r2SCAN ΔSCF on r2SCAN+rVV10 geometries gives a surface Zn atom (bonded to 4 O; 1.4 Å below the adsorbate-free surface's top heavy atom) beside the adsorbed product of the step O-ZnEt* + OH → O-Zn(OH)* + Et (earlier: ZnEt2 binds at O-H and loses Et as C2H6) on hydroxyl-covered wurtzite-type ZnO(0001) bearing 5.6 bridge-bonded OH groups per square nanometer (coverage 0.92 per nm²) (remark: its lab check passed, but had no case like this; the slab has an unscreened polarization field; the slab's own field lowers the top's lines by roughly 0.2 eV against the substrate's; its calibration, in a metal, may not carry over; the product may have lower forms) a BE(Zn 2p3/2) relative to E_vac of the surface prior to adsorption (single-line experimental calibration) of 1024.75 eV.
PBEsol ΔSCF on r2SCAN+rVV10 geometries gives a surface Zn atom (bonded to 4 O; 2.6 Å below the adsorbate-free surface's top heavy atom) beside intact adsorbed (3-dimethylaminopropyl)dimethylindium on amorphous InGaZnO4 with 6.9 OH groups/nm² (coverage 0.86 per nm²) (remark: its lab check passed, but had no case like this; one small patch, and a learned potential made the glass; the surface is metastable, as it has a lower form; partly dissociated, with a bond stretched by over 18%; its calibration, in a metal, may not carry over; a bond of the surface opens) a BE(Zn 2p3/2) relative to E_vac of the surface prior to adsorption (single-line experimental calibration) of 1025.71 eV.
RPBE ΔSCF on r2SCAN+rVV10 geometries gives a Zn atom (bonded to 4 W of the surface) of the adsorbed product of the step ZnEt* → Zn* + Et* (earlier: ZnEt2 dissociates at its bond to Et) on pristine W(110) (coverage 0.88 per nm²) (remark: its lab check passed, but had no case like this; its calibration, in a metal, may not carry over; the product may have lower forms) a Zn 2p3/2 core-level binding energy (CLBE, Fermi-level reference, aligned to one measured peak) of 1021.11 eV.
r2SCAN ΔSCF on r2SCAN+rVV10 geometries gives a Zn atom (bonded to 2 C, and to N of the surface) of intact adsorbed ZnEt2 on β-Si3N4(10-10) surface with 4.5 NH2 and 4.5 NH groups per nm² (coverage 0.76 per nm²) (remark: its lab check passed, but had no case like this; its calibration, in a metal, may not carry over) a BE(Zn 2p3/2) relative to E_vac of the surface prior to adsorption (single-line experimental calibration) of 1025.66 eV.